formula, symmetry, method, calculated band gap of the monolayer [eV]
Ca2CoSi, R3m, r²SCAN+rVV10, 0.00
Ni2Se, Cmcm, r²SCAN+rVV10, 0.00